Q: What does HSE06 on r2SCAN geometries give for an In atom (bonded to 5 O; to 6 O without the defect; 2.13 Å from the defect) at an O vacancy (charge 0; the missing O was bonded to 3 In and 1 Ga; nearest metals In at 2.0 Å, In at 2.1 Å, In at 2.1 Å, Ga at 2.3 Å and Ga at 4.0 Å) in amorphous In-Ga oxide (In:Ga = 2:1) (remark: such values missed their lab check, which had only other elements; a learned potential made the glass; it may ionize in a larger cell)?
A: The ¹¹⁵In C_Q is -377 MHz.

Q: What does HSE06 on r2SCAN geometries give for an In atom (bonded to 6 O; to 5 O without the defect; 3.78 Å from the defect) at an O vacancy (charge 0; the missing O was bonded to 3 In; nearest metals In at 1.5 Å, In at 1.9 Å, In at 2.7 Å, In at 2.8 Å and Zn at 2.9 Å) in amorphous In-Zn oxide (In:Zn = 5:1) (remark: such values missed their lab check, which had only other elements; a learned potential made the glass)?
A: The ¹¹⁵In C_Q is 116 MHz.

Q: What does r2SCAN with semicore states give for an In atom (bonded to 5 O at 2.05 to 2.30 Å) in In-Ga-O in the amorphous phase (In:Ga at. ratio 3:1) (defect-free, melt-quenched sample 5) (remark: such values missed their lab check, which had only other elements; a learned potential made the glass; the sign means little, as η is near 1)?
A: The ¹¹⁵In C_Q is -333 MHz.

Q: What does LAK on r2SCAN geometries give for an In atom (with a share of the trapped electrons; neighbours O at 2.08, 2.41, 2.41 and 2.45 Å; nearest metal In at 3.04 Å; 1.54 Å from the defect) at an O vacancy with one H 2.7 Å away (charge -1; as H on metal; the missing O was bonded to 3 In and 1 Zn; the metals nearest to the vacant site are In at 1.5 Å, In at 2.1 Å, Zn at 2.2 Å, In at 2.4 Å and In at 3.7 Å) in In-Zn-O in the amorphous phase (In:Zn at. ratio 2:1) (remark: such values missed their lab check, which had only other elements; a learned potential made the glass; it may ionize in a larger cell; metals trap two of the electrons, and in HSE06 such forms are almost never as stable as charge +1)?
A: The ¹¹⁵In C_Q is -438 MHz and the quadrupolar asymmetry parameter η$_{Q}$ is 0.09.